DFT results

O2 on clean amorphous HfO2, molecular adsorption, coverage 0.84 nm⁻² / r2SCAN+rVV10 (remark: one small patch, and a learned potential made the glass) / surface deformation energy 0.04 eV / energy cost of distorting the adsorbate from its free geometry to its adsorbed geometry 0.00 eV / ΔE_int of the deformed adsorbate and slab -0.43 eV / nonlocal dispersion contribution to the adsorption energy -0.13 eV / ΔZPVE upon adsorption 0.03 eV / highest-frequency harmonic mode of the adsorbate 1577 cm-1